LiHS (lithium hydrosulfide) (space group #40), lead substituting for lithium, 1 of 16 replaced by PBEsol => calculated widest gap near the Fermi level 2.054 eV, calculated gap between filled and empty levels 0.422 eV
La2O2Se (space group P-3m1), S substituting for Se, 1 in 6 by PBEsol => substitution energy -0.34 eV
ZnTe (space group F-43m), (110) surface, 19.7 Å film by PBE => calculated smallest direct gap 1.415 eV [lab value: bulk ZnTe (cubic, F-43m): band gap 2.26 eV (300 K)]
SnSi2GeO8 (space group #5) by r²SCAN (remark: doubtful: it includes the strain energy of another functional's geometry) => formation energy -2.32 eV/atom